Simulation summary

At the r²SCAN with a full core hole level, an O atom (neighbours Ga at 1.82 Å (which has 4 O), Ga at 1.84 Å (4 O), Ga at 2.11 Å (5 O)) in a-In–Ga–Zn–O with cation ratio In:Ga:Zn = 1:4:1 (undefected host, quenched structure no. 2, broadening width 1 eV, energies corrected to reproduce the experimental peak in ZnO) (remark: not checked against measurements; a learned potential made the glass) shows a peak cross-section of the O K-edge absorption (1st of 2 peaks) of 1.23 Mb and a peak cross-section of the O K-edge absorption (2nd of 2 peaks) of 0.86 Mb.
According to RPBE//rev-vdW-DF2, the reaction Ta(CH3)3Cl2* → Ta(CH3)3Cl* + Cl* on Al-terminated Al3Ta(110) precovered with 17.2 H per nm² (1.4 nm² cell) (remark: the barrier may be too high, as the path starts above the reactants' lowest state; the surface itself rearranges; the layer rearranges into a higher form than its reference, and a lower one may exist; the search may have missed a lower arrangement of the layer; may include a further rebuilding of the surface; it binds differently on the clean surface) has an energy of the transition state less that on the clean surface, both relative to the gas of 0.63 eV.
At the DFT (r2SCAN) level, Zn_Y in cubic Y2O3 (Y site, CN = 6 (O), d_avg = 2.28 Å, M = 0 μB (q = -1), 1 μB (q = -2)) (remark: it has rearranged away from the named sites; one charge is never the lowest (negative U); one charge would lose its carrier to a band; from an extrapolated curve; such values missed their lab check) shows a relaxation energy (charge -2, from the geometry of charge -1) of 1.80 eV.
According to r²SCAN on r²SCAN+rVV10 geometries, a C atom (in C3H9Si; bonded to 3 H and Si; one of 3 alike) of reacted SiMe3Cl (split into C3H9Si (on O) and Cl (with no bond to the surface)) on amorphous Ta2O5 with 4.7 OH per nm² (coverage 0.79 per nm²) (remark: one small patch, and a learned potential made the glass; the surface is metastable, as it has a lower form; other products may be lower) has a Bader charge of C (ground state) of -0.71 e, a Bader charge of C (with the core hole, counting its charge) of -1.40 e, an adsorbate's gain of Bader electrons with the core hole (which overstates the charge transfer) of 0.08 and a range of the initial-state C 1s shifts over the like atoms (highest less lowest) of 0.16 eV.
At the r²SCAN ΔSCF on r²SCAN+rVV10 geometries level, a C atom (bonded to O and 2 C, and to O of the surface) of intact adsorbed acetylacetone (enol) on bare hexagonal La2O3(0001) (coverage 0.83 per nm²) (remark: its lab check passed, but had no case like this; at best metastable, as a reacted form is lower; a little less sure, as it converged slowly) shows a core-level C 1s binding energy (from the vacuum level of the adsorbate-free surface, calibrated to one measured line) of 292.28 eV.
At the r²SCAN+rVV10 level, an unsupported (10-10) slab of corundum-type α-Ga2O3 (space group R-3c) containing 10 cation layers (3 adsorbed H2O per face per 67 Å² surface unit cell, indices based on a 5.0 × 5.0 × 13.4 Å unit cell) (remark: not checked against measurements) shows a spacing between cation layers 1 and 2 (counted from the surface, mean of both faces) of 1.479 Å, a spacing between cation layers 2 and 3 (counted from the surface, mean of both faces) of 1.458 Å, a spacing between cation layers 3 and 4 (counted from the surface, mean of both faces) of 1.434 Å, a spacing between cation layers 4 and 5 (counted from the surface, mean of both faces) of 1.441 Å and a spacing between cation layers 5 and 6 (counted from the surface, mean of both faces) of 1.437 Å.
At the transition-state theory on r²SCAN+rVV10 level, the reaction GeH4(g) + NH2* → NH(GeH3)* + H2(g) (exchange with a surface group; the two bonds swap partners) at a surface In atom on otherwise clean (10-10)-oriented InN surface (H* on an N next to the site, 1.61 nm² cell) (remark: not checked against measurements; the surface rearranged as it relaxed) shows a log10 of the rate of crossing the barrier in s⁻¹ (from the gas at 1 Torr, per free site, 400 °C) of 1.2, a log10 of the rate of crossing the barrier in s⁻¹ (from the gas at 1 Torr, per free site, 550 °C) of 1.5, a log10 of the rate of crossing the barrier in s⁻¹ (from the gas at 1 Torr, per free site, 700 °C) of 1.8, a log10 of the rate constant of crossing the barrier in s⁻¹ (from an intermediate, 400 °C) of 5.6, a log10 of the rate constant of crossing the barrier in s⁻¹ (from an intermediate, 550 °C) of 7.0 and a log10 of the rate constant of crossing the barrier in s⁻¹ (from an intermediate, 700 °C) of 7.9.
At the HSE06 (relaxed in HSE06) + transition-state theory with r²SCAN prefactors level, an O vacancy in amorphous In-Ga-Zn oxide (In:Ga:Zn = 3:1:1) (168-atom sample no. 6) (remark: a learned potential made the glass; not checked against measurements) shows a log10 of the diffusivity's Arrhenius prefactor in cm²/s (charge +2, 100 to 400 °C) of 0.4.
According to DFT (r2SCAN), the Al3Sc(111)/N-terminated TiN(111) coincidence interface with an interstitial C atom (solute coverage 1 atom per 0.87 nm², 1:4 coincidence cell, 0° rotation, TiN strained -3.4% and -3.4%) (remark: not checked against measurements; an idealized interface, with no sites tried inside the TiN; the conductor would break within itself first) has a free-surface segregation energy from an interstitial site in bulk Al3Sc (negative if bound) (solute on the Al3Sc fracture surface) of -0.67 eV.
At the optB86b-vdW on r²SCAN geometries level, migration of the Nb interstitial in Ta2AlC [P6_3/mmc] (remark: not checked against measurements) shows a migration barrier (within the (001) plane) of 1.18 eV, a upper bound on the migration barrier (in all three dimensions) of 6.59 eV and a solution energy at the highest saddle (against bulk Nb) of 3.95 eV.
According to harmonic transition-state theory on r²SCAN+rVV10//rev-vdW-DF2, the reaction Si(CH3)3* → Si(CH3)2* + CH3* on Al/Cu-terminated η2-CuAl(001) (axes b < c < a) (remark: the same calculation in rev-vdW-DF2 missed its lab check on barriers) has a log10 of the forward rate constant in s⁻¹ (200 °C) of 4.3, a log10 of the forward rate constant in s⁻¹ (300 °C) of 5.8, a log10 of the forward rate constant in s⁻¹ (400 °C) of 6.8 and a log10 of the backward rate constant in s⁻¹ (300 °C, per site at unit coverages) of 6.0.
At the r²SCAN-D4//ωB97X-D3(BJ) level, an intermediate of the gas-phase addition MoO2(acac)2 + NH3 → Mo(NH2O)(acac)2(OH) (singlet, whose only reacting bonds are the old H-N and the new N-O; acac: acetylacetonate) (remark: not checked against measurements) shows an enthalpy at 298 K relative to the separated reactants of 268.7 kJ/mol.
At the DFT (r2SCAN) level, a Ga atom (bonded to 4 O; 3.84 Å from the defect) at an O vacancy (charge +2; the missing O was bonded to 3 Ga; nearest metals Ga at 1.8 Å, Ga at 2.3 Å, Ga at 2.4 Å, Ga at 2.5 Å and In at 3.5 Å) in a-In-Ga-O (cation ratio In:Ga = 1:5) (remark: such values missed their lab check; a learned potential made the glass) shows a quadrupole coupling C_Q of ⁷¹Ga of -16.6 MHz and a field-gradient asymmetry η of 0.63.
At the hybrid DFT (HSE06) level, Rh_Si in β-Si3N4 [P6_3/m] (charge -1, spin 1, about C1 symmetry, nucleus: N with 2 Si at 1.66 Å and 1 Rh at 1.99 Å, 1.99 Å from the atom with the most spin) shows a principal ¹⁴N hyperfine value (smallest in size) of 3.01 MHz, a principal ¹⁴N hyperfine value (middle in size) of 4.88 MHz, a principal ¹⁴N hyperfine value (largest in size) of 12.6 MHz and a core-polarization part of the isotropic ¹⁴N hyperfine coupling of -2.88 MHz.
At the PBEsol on r²SCAN geometries level, Cr diffusion via vacancies in NbSi2 [P6_222] (replacing niobium, with a niobium-site vacancy as its partner) (remark: not checked against measurements) shows a solute-vacancy binding energy (positive if they attract) of 0.28 eV.
According to rev-vdW-DF2, the reaction Si2H6* → SiH3SiH2* + H* on Ru/Si-terminated CsCl-type RuSi(110) precovered with 3.1 PF3 per nm² (0.97 nm² cell) (remark: this method missed its lab check on clean surfaces' barriers) has an energy of the transition state relative to the gas-phase reactant of -1.41 eV and an energy of the transition state less that on the clean surface, both relative to the gas of 0.91 eV.
At the hybrid DFT (HSE06) level, Si_Te in Mg3CdTe4 [P-43m] (ordered alloy) shows a distance from the Si atom to its nearest neighbour, Cd (charge -2) of 2.49 Å and a displacement of the Si atom from the lattice site (charge -2) of 0.18 Å.
At the DFT (r2SCAN) level, an In atom (neighbours O at 2.04, 2.09, 2.14, 2.23 and 2.26 Å; nearest metal Zn at 3.03 Å; 3.67 Å from the defect) at an O vacancy with one H 2.4 Å away (charge 0; as H on metal; the missing O was bonded to 2 In and 1 Zn; the metals nearest to the vacant site are In at 1.8 Å, Zn at 1.8 Å, In at 2.4 Å, In at 3.1 Å and Zn at 3.7 Å) in a-In-Zn-O (cation ratio In:Zn = 1:2) (remark: a learned potential made the glass; this form is never the stable one in HSE06) shows a net s spin on the atom (in its PAW sphere) of 0.001 electrons, a net p spin on the atom (in its PAW sphere) of 0.001 electrons and a net d spin on the atom (in its PAW sphere) of 0.000 electrons.
According to ωB97M-V//r²SCAN+rVV10 with a CCSD(T) cluster correction, the etch step (*O)3Si(OH) + HF(g) + NH3(g) → (*O)2SiF(OH) + *OH + NH3(g) (HF breaking the Si-O back bond, with NH3 as the proton's relay) on a-SiO2 surface, OH coverage 4.1 nm⁻² (starting geometry around one Si atom: Si-O bonds of 1.59, 1.61, 1.64 and 1.65 Å, in a cell of 1.45 nm²) (remark: r2SCAN+rVV10 missed its lab check on barriers; one patch of a glass that a learned potential made; one site of one small amorphous model; the surface is metastable, as it has a lower form) has an activation barrier (from the adsorbed state) of 0.79 eV, a transition-state energy (relative to the separated reactants) of -0.76 eV, a reverse barrier (from the adsorbed products) of 1.32 eV and an overall barrier (largest rise from any state to a later one, desorption included) of 0.80 eV.
At the HSE06-D3(BJ)//r²SCAN+rVV10 level, the reaction Ga(C2H5)3(g) → Ga(C2H5)2* + C2H5* (dissociative adsorption; Ga(C2H5)2 goes to the As atom and C2H5 to the Al atom) at two bonded surface atoms (bare Al and bare As) on clean AlAs(110) surface (periodic surface cell, 1.36 nm²) (remark: r2SCAN+rVV10 missed its lab check on barriers; a lower path may exist) shows an activation barrier (from the adsorbed state) of 0.30 eV, a transition-state energy (relative to the separated reactants) of -1.52 eV, a reverse barrier of 0.68 eV and an overall barrier (largest rise from any state to a later one) of 0.30 eV.
At the r²SCAN on HSE06 geometries level, Ga on Si's site next to Te on Si's site in diamond cubic Si [Fd-3m] (charge 0, spin 1/2, about C3v symmetry, nucleus: Si with 4 Si at 2.35 to 2.36 Å, 5.77 Å from the atom with the most spin, mean of 3 alike) (remark: the cell is far too small for this state; sensitive to the k-mesh; the isotropic part lacks core polarization) shows an isotropic ²⁹Si hyperfine coupling a of -21.5 MHz and an axial ²⁹Si hyperfine coupling b (A∥ = a + 2b) of -0.23 MHz.
At the r²SCAN+rVV10 on r²SCAN geometries level, cleavage on the (10-10) plane of BeO [P63mc] (wurtzite structure, cut between atomic planes 1.56 Å apart, with Be and O outermost on both sides) (remark: not checked against measurements) shows a relaxed work of separation (both faces together, in the 1×1 cell) of 3.29 J/m², a rigid work of separation (both faces together, unrelaxed) of 5.27 J/m² and a peak traction (in rigid separation, estimated at r2SCAN's peak opening) of 42.1 GPa.
According to PBEsol on r²SCAN geometries, Zr migration by the vacancy mechanism in Mo2C [Pbcn] (on Mo's site, paired with a vacancy of Mo, axes a < c < b, rich limits set by the pure elements or spontaneous vacancies, ignoring other compounds) (remark: the same calculation in r2SCAN missed its lab check; diffusion in real samples may be far faster) has an activation energy of diffusion with equilibrium vacancies (Mo-rich) of 5.60 eV and an activation energy of diffusion with equilibrium vacancies (C-rich) of 5.30 eV.
According to HSE06 on r²SCAN+rVV10 geometries, a 5-layer stack of MoSe2 in AbA CaC AbA BcB CaC stacking (sites lettered from the bottom, anions in capitals) (remark: not checked against measurements) has a valence band maximum relative to the vacuum above (at Γ) of -5.499 eV, a share of the valence band maximum on layer 1 from the bottom of 1 %, a share of the valence band maximum on layer 2 from the bottom of 9 %, a share of the valence band maximum on layer 3 from the bottom of 30 %, a share of the valence band maximum on layer 4 from the bottom of 44 % and a share of the valence band maximum on layer 5 from the bottom of 16 %.